sulvanite-type Cu3VTe4 (space group P-43m)
functional: r²SCAN
V/N: 26 A^3/atom